## SnSbSe3 [P21/m]
r²SCAN+rVV10 results
stiffness matrix element C11: 69.3 GPa
stiffness matrix element C12: 32.0 GPa
stiffness matrix element C13: 23.8 GPa
stiffness matrix element C22: 66.7 GPa
stiffness matrix element C23: 27.3 GPa
stiffness matrix element C33: 44.3 GPa

## YBe3P3 [R-3]
r²SCAN shifted to the HSE06 gap results
RI at 589 nm (polarization ⊥ c): 3.81
refractive index n in the crystallographic c direction at λ = 589 nm: 4.51

## Ca3Au4Zn4 [Immm]
DFT (r2SCAN) results
electric field gradient V_zz at Zn: -2.99 ×10²¹ V/m²
EFG asymmetry parameter η at the Zn site: 0.52
magnitude of the Zn quadrupole coupling constant: 8.81 MHz
highest NQR transition frequency for Zn: 2.52 MHz

## C12H12DyNaO12 [C2221]
r²SCAN+rVV10 results
average net Bader charge per Na atom: 0.91 e
average net Bader charge per Dy atom: 2.30 e
average net Bader charge per H atom: 0.36 e
average net Bader charge per C atom: 0.64 e
average net Bader charge per O atom: -1.27 e

## CoSb2O6 [P321]
r²SCAN+U results
Co 3d orbital occupancy per atom: 7.2
normalized first moment of the occupied Co 3d projected density of states about the VBM: -2.27 eV
Sb 5s orbital occupancy per atom: 0.7
normalized first moment of the occupied Sb 5s projected density of states about the VBM: -9.32 eV
Sb 5p orbital occupancy per atom: 1.1
normalized first moment of the occupied Sb 5p projected density of states about the VBM: -5.96 eV

## NiIrSn2 [P-3m1]
DFT (r2SCAN) results
average net Bader charge per Ni atom: -0.29 e
average net Bader charge per Ir atom: -1.07 e
average net Bader charge per Sn atom: 0.68 e

## TeSeI2 [Cm]
r²SCAN+rVV10 shifted to the HSE06 gap results
calculated absorption onset relative to the band gap: 0.38 eV
direct absorption edge (α = 10 μm⁻¹): 1.83 eV
direct-transition absorption coefficient α(589 nm): 33 per μm
ideal solar cell efficiency for a 0.5 μm thick absorber with direct absorption only: 18.3 %

## Y12Ni5In [Immm]
DFT (r2SCAN) results
shear modulus of elasticity: 26.6 GPa
modulus of elasticity in tension: 69.2 GPa
ν: 0.30
crystal density: 5.47 g/cm^3
hydrostatic bulk modulus: 57.9 GPa
universal anisotropy index (5G_V/G_R + K_V/K_R − 6): 0.17

## FeAuO4 [I41md]
r²SCAN+U results
ratio of bulk to shear moduli (K/G): 2.58
longitudinal sound velocity: 6.21 km/s
transverse elastic wave velocity v_t: 3.14 km/s
Debye-averaged speed of sound: 3.52 km/s
characteristic Debye temperature Θ: 473 K
κ_ph,min: 1.4 W/(m·K)

## VRhSn [F-43m]
DFT (r2SCAN) results
average volume per atom: 18.1 Å³/atom

## C16H11Cl4CsO6 [P-1]
r²SCAN+rVV10 results
hydrostatic bulk modulus: 10.9 GPa

## Mg2MoRu [P4mm]
DFT (r2SCAN) results
optical absorption per unit volume of a small spherical particle in water between 400 and 700 nm: 8.8 μm²/μm³
optical absorption per unit volume of a small spherical particle in water between 700 and 1350 nm: 3.5 μm²/μm³

## Na2TlBiCl6 [R3]
r²SCAN shifted to the HSE06 gap + SOC results
long-wavelength refractive index: 1.93
ε_inf: 3.71
589 nm refractive index: 2.01
long-wavelength Δn: 0.015
birefringence value (Δn) at λ = 589 nm: 0.017
Abbe number V_d: 14

## ScPt6Cu [P4/mmm]
DFT (r2SCAN) results
interband contribution to ε_2 at 0.5 eV: 66
interband contribution to ε_2 at 0.75 eV: 59
interband contribution to ε_2 at 1 eV: 54
interband contribution to ε_2 at 1.25 eV: 33
interband contribution to ε_2 at 1.5 eV: 26
interband contribution to ε_2 at 2 eV: 22

## BaLaAgS3 [C2/m]
r²SCAN+rVV10 results
average volume per atom: 26.3 Å³/atom

## WMnPd14 [P4/mmm]
DFT (r2SCAN) results
DOS at E_F: 0.85 per eV per atom

## MnNiCuAl [F-43m]
DFT (r2SCAN) results
compression modulus: 148 GPa

## BaZnSn [P63/mmc]
DFT (r2SCAN) results
E_form: -0.64 eV per atom

## ZnBeTe2 [P3m1]
r²SCAN+rVV10 results
shear modulus of elasticity: 31.5 GPa
modulus of elasticity in tension: 79.4 GPa
ν: 0.26
crystal density: 5.42 g/cm^3
hydrostatic bulk modulus: 55.4 GPa
universal anisotropy index (5G_V/G_R + K_V/K_R − 6): 0.26

## Zr6InBi2 [P-62m]
DFT (r2SCAN) results
stiffness matrix element C11: 174 GPa
stiffness matrix element C12: 85.0 GPa
stiffness matrix element C13: 78.1 GPa
stiffness matrix element C33: 128 GPa
stiffness matrix element C44: 53.3 GPa

## Hg2PaBr4 [C2/m]
r²SCAN+rVV10 results
E_form: -1.07 eV per atom

## FeIrS4 [P21/c]
DFT (r2SCAN) results
electric field gradient V_zz at Fe: -2.93 ×10²¹ V/m²
EFG asymmetry parameter η at the Fe site: 0.24

## Ti2TaRh5 [Pbam]
DFT (r2SCAN) results
DOS at E_F with SOC: 0.33 per eV per atom
cohesive energy per atom with spin-orbit coupling (SOC): 6.13 eV per atom

## PtAgAu [C2/m]
DFT (r2SCAN) results
reflectance at a wavelength of 450 nm: 55 %
reflectance at a wavelength of 550 nm: 59 %
reflectance at a wavelength of 633 nm: 61 %
reflectance at a wavelength of 650 nm: 62 %